Simulation summary

| Crystal | Space group | System | Functional | Computed energy gap between occupied and unoccupied states [eV] |
|---|---|---|---|---|
| silica (SiO2) | Ibam, #72 | Ir substituting for Si (site 1 of 2), 16.7% Ir doping | DFT (r2SCAN) | 0.469 |